{"compound": "hexagonal ZnMoN2", "space_group": "P63mc, No. 186", "method": "WC", "density of electronic states g(E) within roughly 0.2 eV on either side of the Fermi level [states/eV per atom]": 0.036}
{"compound": "orthorhombic zinc silicon nitride", "system": "+1.8% [100]/[010] shear strain", "method": "DFT (LDA)", "calculated direct gap E_g,dir [eV]": 3.674}